compound & space group & system & method & remark & result \\
\hline
CF3C(O)2CHC(CF3)O decomposition (CF3C(O)2CHC(CF3)O* → hfac* + O*) on Ir(100) & - & hfac: hexafluoroacetylacetonate & RPBE//rev-vdW-DF2 & not checked against measurements & reaction energy (each species adsorbed separately) -0.72 eV \\
amorphous Si2N2O with 1.7 × 10¹⁴ NH2/cm², 3.4 × 10¹⁴ OH/cm² and 3.4 × 10¹⁴ NH/cm² & - & etch step (*NH)2(*O)Si(OH) + HCl(g) → (*NH)2SiCl(OH) + *OH (HCl breaking the Si-O back bond), central Si with r(Si–O) = 1.62, 1.66 Å and r(Si–N) = 1.70, 1.73 Å before reaction, scissile bond 1.66 Å, A_cell = 1.18 nm² & RPBE//r2SCAN+rVV10 & r2SCAN+rVV10 missed its lab check on barriers; a higher saddle may lie on the way; a proton is already shared or passed in the adsorbed state; its edge-sharing tetrahedra may be unusually reactive; one patch of a glass that a learned potential made; one site of one small amorphous model; the saddle covers only a later part of the step; the surface is metastable, as it has a lower form & activation barrier (from the adsorbed state) 1.86 eV \\
amorphous Ga-Zn-O with Ga:Zn = 5:1 & - & O atom (of a hydroxyl; neighbours Ga at 1.89 Å (which has 4 O), Ga at 1.94 Å (4 O); H at 0.968 Å; 0.97 Å from the defect) at interstitial H (charge +1; as a hydroxyl; nearest metals Ga at 2.5 Å, Ga at 2.6 Å, Ga at 3.1 Å, Ga at 3.4 Å and Ga at 3.5 Å), 1 eV smearing, energy calibration from the experimental ZnO peak position & r2SCAN with half a core hole & such values missed their lab check; a learned potential made the glass & onset of the O K-edge absorption (where the cross-section reaches 0.25 Mb) 535.00 eV; centroid of the O K-edge absorption (over 528 to 548 eV) 540.27 eV; peak energy of the O K-edge absorption (1st of 3 peaks) 537.6 eV; peak energy of the O K-edge absorption (2nd of 3 peaks) 539.5 eV; peak energy of the O K-edge absorption (3rd of 3 peaks) 543.4 eV \\
β-Ga2O3 & C2/m & Na on Ga's site, octahedral Ga site, neutral, 1e20 defects/cm³ & r2SCAN + T-matrix and Boltzmann transport & this method missed its lab check; the longest shear waves are probably too slow; rough, as an atom is too loosely held to be harmonic & mean phonon-defect scattering rate from the mass change alone (1 THz) 0.034 ns⁻¹ \\
α-tin monoxide & - & H in an interstitial position next to Na replacing Sn (H(i)–Na(Sn)), charge 0, C1 symmetry, local vibrational mode: the 2nd highest of 3, a bend or wag of H across its bond to O & r²SCAN & - & harmonic wavenumber 922 cm-1; harmonic wavenumber (D in place of the defect's H) 668 cm-1; harmonic wavenumber (¹⁸O in place of ¹⁶O at an O 0.98 Å from the defect's H) 920 cm-1 \\
one Kr atom on free-standing pristine hexagonal bilayer SiO2 & - & in its well within the opening & r2SCAN+rVV10 & - & widening of the opening (mean in-plane move of the nearest O atoms away from the guest) 0.03 Å; widening of the opening (mean in-plane move of the nearest Si atoms away from the guest) 0.02 Å \\
silicon carbide (SiC) & P6_3mc, No. 186 & substitutional P on the C site at the C-core 90° Shockley partial in the basal plane, 4H polytype, Burgers vector 1/3⟨1-100⟩, line along ⟨11-20⟩, glide plane (0001), core structure: glide set, with the double-period reconstruction, one defect per 12.3 Å of line & HSE06 on r2SCAN geometries & the same calculation in r2SCAN missed its lab check in Si & binding energy to the dislocation (positive if they attract, charge +1) 1.79 eV \\
pristine W(110) & - & band of the in-plane vibration of H bonded to three W (mixed with the up-and-down vibration of H bonded to three W; the higher in wavenumber of 2 such; one mode per cell) at the reacting site after the step EtSH → SEt* + H* (EtSH dissociates at a bond to H), computational cell 1.1 nm² in area & r2SCAN+rVV10 & such values missed their lab check in r2SCAN+rVV10; the product may have lower forms & harmonic wavenumber 920 cm-1; harmonic wavenumber with D in place of H 651 cm-1 \\
Si(111) terminated with one Cl per outermost Si atom & - & etch step (*Si)2SiCl2 + Cl(g) → (*Si)SiCl3 + *Si• (Cl• breaking the Si-Si back bond; once the site has reacted with 1 Cl2), periodic surface cell, 1.15 nm² in area & HSE06-D3(BJ)//r2SCAN+rVV10 with a ωB97M-V cluster correction & not checked against measurements; an adsorbed atom starts beneath the surface; includes the strain of a crowded layer; without the halogen atom's spin-orbit coupling & adsorption energy before reaction (negative if bound) -0.20 eV \\
perovskite-type CaTiO3/CaZrO3 superlattice with (111) interfaces & - & period of 2 + 2 cation planes, relaxed to zero stress & LDA & not checked against measurements & energy relative to 0.5 perovskite CaTiO3 + 0.5 perovskite CaZrO3 75.7 meV per formula unit \\
polar orthorhombic (Pca21) HfO2 with S on 3.12% of the anion sites & - & stress-free, Hf32O62S2 cell, single domain, axis 1 the long one and 3 along the polarization as counted from fluorite & r²SCAN & not checked against measurements & elastic constant C11 382 GPa; elastic constant C22 383 GPa; elastic constant C33 370 GPa; elastic constant C23 128 GPa; elastic constant C13 107 GPa; elastic constant C12 153 GPa \\
layered hexagonal (held flat) AlN with Ca on 16.7% of the cation sites and Ti on 16.7% of the cation sites & - & clamped to the wurtzite phase's (0001) plane at -2% biaxial strain, one quasi-random Al32Ca8Ti8N48 cell & LDA & the same calculation in HSE06 missed its lab check & theoretical band gap (counting any defect levels) 0.6 eV \\
non-crystalline In–Ga–Zn oxide with [In]:[Ga]:[Zn] = 2:1:1 & - & O atom (neighbours Ga at 1.85 Å (which has 4 O), Zn at 1.91 Å (4 O), In at 2.23 Å (5 O), In at 2.24 Å (6 O); 3.13 Å from the defect) at an O vacancy (charge +2; the missing O was bonded to 1 In and 2 Ga; nearest metals Ga at 1.7 Å, Ga at 2.2 Å, In at 2.3 Å, Zn at 3.1 Å and In at 3.3 Å) & r2SCAN ΔSCF & not checked against measurements; a learned potential made the glass; includes a lasting rearrangement of the glass; without the cell's charged background, about 0.2 eV higher per unit of positive charge & core-level O 1s binding-energy shift (relative to its element's mean in the defect-free film) 0.88 eV \\
Si0.5Ge0.5(100)-2×1 with one H saturating the dangling bond of each dimer atom & - & etch step (*Ge)2(*SiH)Ge• + NF3(g) → (*Ge)2(*SiH)GeF + NF2(g) (the dangling bond taking F from NF3), simulation box with 1.22 nm² in-plane area & HSE06-D3(BJ)//r2SCAN+rVV10 with a ωB97M-V cluster correction & not checked against measurements; one random arrangement of the alloy & adsorption energy before reaction (negative if bound) -0.14 eV; reaction energy (from the separated reactants to the separated products) -2.29 eV; reaction energy (from the separated reactants to the adsorbed products, before desorption) -2.44 eV; desorption energy of the gaseous product 0.15 eV \\
an O vacancy holding one H in amorphous In-Ga-Sn oxide (In:Ga:Sn = 1:1:1) & - & - & HSE & a learned potential made the glass; not checked against measurements; leaves out levels buried in the valence band; some of its traps are shallow in r2SCAN, and may ionise in a larger cell & standard deviation over sites of the filled Kohn-Sham defect level (charge -1) 0.63 eV \\
reaction Rh(C2H4)2(Cp)* → Rh(cyclo[CCHCHCHCH])(C2H4)2* + H* on Rh(211) precovered with 7.9 NH per nm² & - & slab area 1.78 × 10⁻¹⁴ cm² per cell & rev-vdW-DF2 & - & C-H distance in the transition state (breaking bond) 1.62 Å; magnitude of the transition state's imaginary frequency (rigid slab) 841 cm-1; net Bader charge on the adsorbate in the transition state -0.17 e; zero-point correction to the forward barrier -0.15 eV \\
MoO2(acac)2 adsorbed on Mo(321) precovered with 5.4 CH3 per nm² & - & 1.67 nm² cell, acac: acetylacetonate & rev-vdW-DF2 & this method missed its lab check on clean surfaces; the layer rearranges into a higher form than its reference, and a lower one may exist; the search may have missed a lower arrangement of the layer & adsorption energy (negative if bound) -4.81 eV \\
amorphous SiO2 with 4.1 OH per nm² & - & band of the bend of OH bonded to Si (one mode per cell) at the reacting site after the step O-H* + O-Si(nPr)Cl2* → (O)2Si(nPr)Cl* + HCl (earlier: Si(nPr)Cl3 binds at O-H and loses Cl as HCl), 1.5 nm² cell & r2SCAN+rVV10 & one small patch, and a learned potential made the glass; the product may have lower forms & share of the named motion in the band 79 % \\
O vacancy with added F near the amorphous La2O3/amorphous SiO2 interface & - & 0.3 Å from interface 1 on the amorphous SiO2 side & r²SCAN & one site in one model; not checked against measurements & binding energy (positive if bound) relative to a free F atom (charge +1 before and after) 7.08 eV; binding energy (positive if bound) relative to a free F atom (charge 0 before and after) 4.94 eV; binding energy (positive if bound) relative to a free F atom (Fermi level at the VBM of amorphous La2O3) 5.09 eV; binding energy (positive if bound) relative to a free F atom (Fermi level at mid-gap of amorphous La2O3) 6.81 eV \\
gaseous Co(acac)(C2H4) & - & name: (acetylacetonato)(ethylene)cobalt & binary-encounter-Bethe (BEB) theory on G0W0 levels//ωB97X-D3(BJ) & not checked against measurements & electron-impact ionization rate coefficient (Maxwellian electrons, kT = 2 eV) 8.5e-16 m³/s; electron-impact ionization rate coefficient (Maxwellian electrons, kT = 3 eV) 5.7e-15 m³/s; electron-impact ionization rate coefficient (Maxwellian electrons, kT = 5 eV) 3.4e-14 m³/s; electron-impact ionization rate coefficient (Maxwellian electrons, kT = 10 eV) 1.7e-13 m³/s \\
P vacancy near the Al2O3/InP(001) (In-terminated) interface & - & 2.0 Å into InP from interface 1 (cation-terminated top (001) face of InP, in contact with Al2O3) & TASK & one site in one model; includes a wider rearrangement of the stack; the same calculation in HSE06 missed its lab check & transition level above valence band of InP (+1/0) 0.94 eV; transition level above valence band of InP (0/-1) 1.15 eV \\
Mo diffusion along the Σ7 (21-30)[0001] symmetric tilt grain boundary in hcp Ru & - & - & RPBE & the same calculation in r2SCAN missed its lab check & migration barrier of the pair of substitutional Mo and a vacancy on Ru sites (along [0001]) 1.40 eV; migration barrier of the pair of substitutional Mo and a vacancy on Ru sites (along [4-510]) 2.33 eV \\
zinc-blende indium phosphide & F-43m, No. 216 & Si replacing In next to Mg replacing In (Si(In)–Mg(In)), charge 0, Cs symmetry, local vibrational mode: the 6th highest of 12 found about its light atoms & r²SCAN & further local modes may be missing; may lie within the host's longitudinal optical band & isotope shift of the harmonic wavenumber (²⁶Mg in place of ²⁴Mg at the defect's Mg) -1.8 cm-1 \\
non-crystalline In–Ga–Zn oxide with [In]:[Ga]:[Zn] = 1:1:4 & - & O atom (bonded to 3 Zn; 3.49 Å from the defect) at interstitial H (charge -1; as a hydroxyl; nearest metals Zn at 2.3 Å, Zn at 2.5 Å, Zn at 2.5 Å, Zn at 2.6 Å and Ga at 2.9 Å) & LAK on r2SCAN geometries & such values missed their lab check; a learned potential made the glass; it may ionize in a larger cell; metals trap two of the electrons, and in HSE06 such forms are almost never as stable as charge +1; includes a lasting rearrangement of the glass & quadrupole coupling C_Q of ¹⁷O 4.56 MHz \\
InF3 bulk & R-3c & etch reaction InF3(s) + NMe3(g) → InF3(NMe3)(g) & ωB97M-V//r2SCAN+rVV10 & only r2SCAN+rVV10 has a lab check's verdict & overall reaction energy per atom removed 1.74 eV \\
(001)-oriented polar orthorhombic HfO2 (space group Pca2_1) between short-circuited titanium-terminated TiN(111) electrodes & - & 8 cation planes thick, rock-salt TiN strained to fit the film, abrupt single-domain model, polarization counted from cubic fluorite, with 1 O added for each outermost cation at its top interface, polarized away from the top interface & r2SCAN+rVV10 & not checked against measurements & out-of-plane zero-field polarization of the structure in the film's middle (counted from cubic fluorite) 52.0 μC/cm²; electric displacement field in the film's middle 51.4 μC/cm²; out-of-plane strain in the film's middle (relative to the bulk at the same in-plane lattice) -0.1 %; mean out-of-plane polar cation-anion offset in the bulk 0.29 Å \\
WCl5 adsorbed on OH/H2O-terminated GaN(0001), 3 OH and 1 H2O per 4 top Ga atoms & - & coverage 0.95 per nm², reacted: split into WOCl4 (with O from the surface, unbound) and Cl (on Ga), 1 W-Cl bond opened & HSE06-D3//r2SCAN+rVV10 & not checked against measurements; the slab has an unscreened polarization field; the surface is metastable, as it has a lower form; other products may be lower & reactive adsorption energy from the gas (negative if exothermic) -2.50 eV \\
5-fold site on the CrF3(01-12) surface & - & reaction CrCl* + F* + SiCl4(g) → CrCl2* + SiFCl3(g) at a top Cr atom (originally bonded to 5 F), periodic surface cell, 1.27 nm² in area & RPBE//r2SCAN+rVV10 & not checked against measurements; a state may be metastable & reaction energy of the ligand's uptake -0.05 eV \\
single Hf atom on freestanding 1H-phase MoSe2 monolayer with both Se atoms removed from each of two neighbouring columns & - & - & RPBE on r2SCAN+rVV10 geometries & the same calculation in r2SCAN+rVV10 missed its lab check & energy relative to the free atom (at the transition state for passing through) -4.80 eV; energy relative to an adatom on the pristine sheet (at the transition state for passing through) -3.33 eV \\
the reaction Ta(CH3O)4(NH2)* → Ta(CH3OH)(CH3O)3(NH)* on N-terminated ε-TaN(10-11) & - & - & harmonic transition-state theory on RPBE//rev-vdW-DF2 & - & log10 of the backward rate constant in s⁻¹ (300 °C) 7.5 \\
the reaction SiH2Cl2* → SiH2Cl* + Cl* on Si-terminated CoSi2(111) precovered with 9.0 Cl per nm² & - & 1.12 nm² cell & harmonic transition-state theory on RPBE//rev-vdW-DF2 & the surface itself rearranges; the barrier may be too high, as the path starts above the reactants' lowest state; may include a further rebuilding of the surface; the reactant is unbound in this method, so this means little & log10 of the forward rate constant in s⁻¹ (200 °C) -43.8; log10 of the forward rate constant in s⁻¹ (300 °C) -34.3; log10 of the forward rate constant in s⁻¹ (400 °C) -27.7 \\
reaction of HBr with Ga(OH)2(H2O)–SbH2 (model compound for GaSb) that cleaves the Ga–Sb linkage in aqueous solution & - & pathway with the new ligand coordinating to the metal first, 3 additional explicit waters, preformed etchant complex at 1 mol/L & LC-ωPBE-D3(BJ)/SMD//B3LYP-D4 & this method missed its lab check; the change with temperature is unreliable; the metal has fewer neighbors than in many solids, so may react far more easily than its film; the metal may hold too few waters; ωB97M-V's barriers on metals are below measured ones & log10 of the Eyring rate per bond in s⁻¹ (80 °C, 1 mol/L of preassociated etchant) -1.1 \\